[PBEsol] NiAs-type scandium monotelluride: mean atomic volume = 24.6 Å3/atom
[PBEsol] HfPdRuCu (space group P4/mmm, tetragonal), 2:2 superlattice: calculated bandgap = 0.00 eV
[r²SCAN+SOC] Ta5Ru (space group Cmmm, orthorhombic): N(E) within ~0.4 eV of EF = 0.771 states/eV per atom
[r2SCAN] ZnHgAs2P2 (space group C2, monoclinic), 1:1 superlattice: average distance between Zn and its 4 nearest neighbours = 2.498 Å, average distance between Hg and its 4 nearest neighbours = 2.707 Å
[r²SCAN+SOC] Ti2Al3Pt3 (space group R-3m, rhombohedral), 1:1 superlattice: N(E) within ~0.4 eV of EF = 0.566 states/eV per atom
[HSE06] Cs3RbK2BiAs (space group P3m1, trigonal), 1:1 superlattice: mean atomic volume = 48.7 Å3/atom
[PBEsol] Zr2Ti2IrCu (space group P4/mmm, tetragonal), 1:1 superlattice: mean atomic volume = 16.8 Å3/atom
[HSE06] Ca2Cu2BiSb (space group P-4m2, tetragonal), 1:1 superlattice: calculated bandgap = 0.24 eV
[r2SCAN] Ti3Te2Se (space group R32, rhombohedral): ρ = 6.629 g/cm³, mean nearest-neighbour distance = 2.713 Å, cell length a = 6.229 Å, lattice parameter c = 10.69 Å, average distance between Ti and its 6 nearest neighbours = 2.737 Å
[HSE06] Zn2Cd2S2SeTe (space group C2, monoclinic), 1:1 superlattice: average distance between Zn and its 4 nearest neighbours = 2.478 Å, average distance between Cd and its 4 nearest neighbours = 2.636 Å
[HISS+SOC] Sr2AlInBi4 (space group P4/mmm, tetragonal), 1:1 superlattice: calculated bandgap = 0.00 eV
[r2SCAN] Hf6Ge2N (space group P-31m, trigonal): N(E) within ~0.4 eV of EF = 0.650 states/eV per atom
[PBEsol] CsKBa2Sb2 (space group P-6m2, hexagonal), 2:2 superlattice: hole effective mass (harmonic mean over directions) = 0.149 m0, Hill-averaged shear modulus GH = 15.26 GPa, E_VRH = 37.73 GPa, Voigt-Reuss-Hill Poisson ratio ν_VRH = 0.236, polycrystalline longitudinal sound velocity = 2.994 km s⁻¹, aggregate shear-wave velocity VS = 1.760 km s⁻¹
[OFR2] MgHfNbC (space group P2/c, monoclinic), 2:2 superlattice: mean atomic volume = 16.6 Å3/atom
[HSE06+D3(BJ)] ZrTaSTe3 (space group P3m1, trigonal): N(E) within ~0.4 eV of EF = 0.342 states/eV per atom
[r2SCAN] TaZrInGa (space group P4mm, tetragonal): mean atomic volume = 19.0 Å3/atom
[MACE-MPA-0 (machine-learned potential)] Pd4GeSi (space group P4/mmm, tetragonal): mean atomic volume = 16.3 Å3/atom
[PBEsol] Lu4Sb2BiAs (space group R-3m, rhombohedral), 1:1 superlattice: E_f = -1.05 eV atom⁻¹
[HSE06] Cu2GeTeSe2 (space group Cmc2_1, orthorhombic): median optical transition energy = 3.718 eV
[PET-OMAD-S (machine-learned potential)] VZnAlGa (space group Pmm2), 4 + 4 superlattice: E_f = -0.17 eV atom⁻¹
[r²SCAN+rVV10] TiTaRuCo3 (space group R3m, rhombohedral) (remark: doubtful: it includes the strain energy of another functional's geometry): E_f = -0.11 eV atom⁻¹
[PET-MAD-S 1.6 (machine-learned potential)] Ta2Ti2WRu3 (space group P4/mmm, tetragonal), 4:4 superlattice: E_f = -0.48 eV atom⁻¹
[PBEsol] TaMoRu2Si2 (space group Pmm2, orthorhombic), 2:2 superlattice: E_f = -0.48 eV atom⁻¹
[SOGGA11] BaPt2CuAgAu (space group Cccm, orthorhombic), 1:1 superlattice (remark: doubtful: it includes the strain energy of another functional's geometry): E_f = -0.31 eV atom⁻¹
[SCAN] Ca2Ir2In (space group Immm, orthorhombic) (remark: doubtful: it includes the strain energy of another functional's geometry): E_f = -0.57 eV atom⁻¹
[HISS] YbPdSb (space group F-43m): N(E) within ~0.4 eV of EF = 0.725 states/eV per atom
[LDA] TaAu3Zn2 (space group P4/mmm) (remark: doubtful: it includes the strain energy of another functional's geometry): E_f = -0.19 eV atom⁻¹
[r2SCAN] InSn (space group P-3m1, trigonal), 2:2 superlattice (remark: doubtful: the k-mesh, or the interpolation on it, may be too coarse): mean nearest-neighbour distance = 3.344 Å, cell length a = 3.366 Å, lattice parameter c = 10.92 Å
[HSEsol] NiPtAl4 (space group Pmmn), 2 + 2 superlattice: N(E) within ~0.4 eV of EF = 0.330 states/eV per atom
[vdW-DF-cx] Cu2Ni2InSb (space group P-4m2, tetragonal), 2:2 superlattice: mean atomic volume = 14.7 Å3/atom
[mBEEF] Mn2Co4SiGe (space group P4/mmm), 1 + 1 superlattice: N(E) within ~0.4 eV of EF = 0.313 states/eV per atom, DOS spin polarization near EF = 85.64 %, largest local spin magnetic moment μ_spin = 3.302 Bohr magnetons
[HSE06] Ag2SiTeSe2 (space group Cmc2_1, orthorhombic): ρ = 5.441 g/cm³, mean nearest-neighbour distance = 2.428 Å, cell length a = 12.39 Å, lattice parameter b = 7.463 Å, lattice parameter c = 6.990 Å, average distance between Te and its 4 nearest neighbours = 2.700 Å